1. ZnCo₂N₂ [C2/m]: DFT-r2SCAN modulus of rigidity (G) 31 GPa, E-modulus 85 GPa
2. Ba₃NdInO₆ [R3̄c]: DFT-HSE06 (remark: 4f levels left out) calculated lowest direct bandgap 3.90 eV